RbCoO2 [C2, monoclinic]; r²SCAN+U; largest local moment 2.72 Bohr magnetons; magnetic polarization J 0.00 T; energy gain of the FM state over the most stable alternative spin configuration -269 meV per magnetic atom
NdMnNiGe2 [P4_2/mmc, tetragonal]; DFT (r2SCAN) (remark: 4f moments left out); largest local moment 3.55 Bohr magnetons; magnetic polarization J 0.00 T; Fermi-level spin polarization magnitude 0.0 %; energy gain of the FM state over the most stable alternative spin configuration -63 meV per magnetic atom
K3CoO2(O2) [Pmmm, orthorhombic]; hybrid DFT (HSE06); largest local moment 2.32 Bohr magnetons; magnetic polarization J 0.14 T
TlCrCl3 [Pnma, orthorhombic]; r²SCAN+rVV10; largest local moment 3.43 Bohr magnetons; magnetic polarization J 0.00 T; energy gain of the FM state over the most stable alternative spin configuration -8 meV per magnetic atom
L10 MnAl; DFT (r2SCAN); largest local moment 3.16 Bohr magnetons; magnetic polarization J 0.00 T; Fermi-level spin polarization magnitude 0.0 %; energy gain of the FM state over the most stable alternative spin configuration -47 meV per magnetic atom; vs experiment: MnAl (L1_0, P4/mmm): saturation magnetisation 0.704 T (298 K); MnAl (τ, P4/mmm): ordered moment 1.94 μB (for Mn)
KNiF4 [P-62m, hexagonal]; r²SCAN+U; largest local moment 0.93 Bohr magnetons; magnetic polarization J 0.00 T; energy gain of the FM state over the most stable alternative spin configuration -63 meV per magnetic atom
Mn2Rh4SnGe [P4/nmm, tetragonal]; DFT (r2SCAN); largest local moment 4.00 Bohr magnetons; magnetic polarization J 1.01 T; Fermi-level spin polarization magnitude 70 %; energy gain of the FM state over the most stable alternative spin configuration 11.1 meV per magnetic atom
BaRu2O7 [C2, monoclinic]; r²SCAN+rVV10; largest local moment 0.61 Bohr magnetons; magnetic polarization J 0.00 T; energy gain of the FM state over the most stable alternative spin configuration -87 meV per magnetic atom